hexagonal NbB₂, dilute limit of Y doping by r²SCAN -> Nb-site substitutional solution enthalpy of Y -1.15 eV, heat of solution of yttrium on the niobium sublattice at the solubility limit 0.47 eV, relaxation volume of Y on the Nb site 6.3 Å3